Formula & Space group & Functional & Remark & Magnetic moment [μB/atom] \\
\hline
Li2(HF)2(HF2)2·H2O & C2 & r2SCAN+rVV10 & - & 0.0 \\
Be$_3$SiB$_2$ & I-42d & GGA-PBE & - & 0.0 \\
NaLaCo2O6 & P21 & r²SCAN & - & 0.6 \\
UMnHg$_2$O$_6$ & P2$_1$/c & r2SCAN+U & the magnetic order is undecided & 0.5 \\
Zr$_2$Fe$_2$Li$_4$O$_9$ & Cmmm & r2SCAN+U & - & 0.0 \\
W$_2$Ta$_3$Si$_3$ & P6$_3$/mcm & GGA-PBE & - & 0.0 \\
GaTi$_3$B$_2$ & Pmmm & r²SCAN & - & 0.1 \\
Al$_4$SiAs$_2$S & I-42m & HSE06+D3 & - & 0.0 \\
SnFe$_2$Mg$_3$S$_8$ & R-3m & r²SCAN & - & 0.0 \\
SrMnPt2(CN)4 & C2/m & r²SCAN & the magnetic order is undecided & 0.0 \\
BaTlAsO$_4$ & Pnma & HSEsol & - & 0.0 \\
YHCl$_2$ & P6$_3$/mmc & rev-vdW-DF2 & - & 0.0 \\
Rh$_3$Ge & Pm-3m & r²SCAN & - & 0.0 \\
rutile HfO$_2$ & - & GGA-PBE & - & 0.0 \\
simple cubic As & - & r²SCAN & - & 0.0 \\
Ir$_2$CoGdB$_2$ & Cmmm & r²SCAN & the magnetic order is undecided & 0.0 \\
GaLaO$_3$ & Cmcm & r²SCAN & - & 0.0 \\
NaY(CO3)2 & I222 & r²SCAN & - & 0.0 \\
ordered Mg$_{0.5}$Zn$_{0.5}$Ni$_2$P & Pm & r²SCAN & - & 0.0 \\
CaNa$_2$O$_2$ & P-3m1 & r²SCAN & - & 0.0 \\
ZnCsAsSe$_4$ & I-4 & r²SCAN & - & 0.0 \\
As$_2$Te$_3$ & P2$_1$/c & r2SCAN+rVV10 & - & 0.0 \\
InPdSc & P-62m & GGA-PBE & - & 0.0 \\
Cs3SbBr6 & Fm-3m & r2SCAN+rVV10 & - & 0.0 \\
CsBaBr3 & Pnma & r²SCAN & - & 0.0 \\
TlSrTaO4 & Cmcm & HSE & - & 0.0 \\
perovskite UKO$_3$ & - & HSE & - & 0.0 \\
Ir$_3$OsCe$_2$ & P6$_3$/mmc & GGA-PBE & - & 0.0 \\
Au$_3$RbS$_2$ & P6$_3$/mmc & r2SCAN+rVV10 & - & 0.0 \\
Mo$_3$Ti$_3$Si$_2$ & R32 & GGA-PBE & - & 0.0 \\
Cs2CuInCl6 & Fm-3m & r2SCAN+rVV10 & - & 0.0 \\
monoclinic Ni3MgCuO5 & No. 12 & r²SCAN & - & 0.0 \\